{"compound": "free pair of neutral manganese and yttrium atoms", "system": "lowest state found, referenced to the free atoms", "method": "scalar-relativistic Hartree-Fock", "remark": "not checked against measurements", "interaction energy at a separation of 2 Å [eV]": 4.013, "interaction energy at a separation of 2.2 Å [eV]": 2.274}
{"compound": "an isolated pair of neutral S and Cl atoms", "system": "lowest electronic state found, relative to the separate atoms", "method": "scalar-relativistic LDA", "remark": "not checked against measurements", "interaction energy at a separation of 1.6 Å [eV]": -1.387, "interaction energy at a separation of 1.8 Å [eV]": -3.724}